Calculated properties

Within PBEsol on r2SCAN geometries, interstitial N (1.5 Å outside the electrode's outer plane that the polarization points towards; nearest its centre are N at 0.0 Å, Ti at 2.1 Å and Hf at 2.1 Å) in a stack of orthorhombic Hf<sub>0.5</sub>Zr<sub>0.5</sub>O<sub>2</sub> thin film between (111)-oriented TiN electrodes, with 5.6 additional oxygen atoms per square nanometer (remark: atoms' shifts narrowly missed their lab check; one small model of the interface; the oxide has a head-to-head domain wall; includes a wider rearrangement of the stack) is found to have an initial-state Ti 2p XPS shift produced by the defect at a single atomic site 2.1 Å from its center of -0.12 eV, an initial-state Hf 4f XPS shift produced by the defect at a single atomic site 2.1 Å from its center of -0.49 eV, an initial-state Ti 2p XPS shift produced by the defect at a single atomic site 2.2 Å from its center of -0.02 eV, an initial-state Hf 4f XPS shift produced by the defect at a single atomic site 2.3 Å from its center of -0.01 eV, an initial-state Ti 2p XPS shift produced by the defect at a single atomic site 2.3 Å from its center of -0.02 eV and a change in O 1s binding energy on introducing the defect (initial-state model, single atom, lower in value of 2 kinds of site 2.8 Å from the defect centre) of -0.25 eV.